{"formula": "tetragonal K₅PS", "sg": "P4/mmm, No. 123", "xc": "GGA-PBEsol", "remark": "doubtful", "average high-frequency dielectric constant": 5.193, "static refractive index n(0) averaged over directions": 2.279}
{"formula": "monoclinic SrCoS₂O₈", "sg": "C2/m, No. 12", "xc": "r2SCAN+rVV10", "largest local magnetic moment (spin contribution) [μ_B]": 2.652}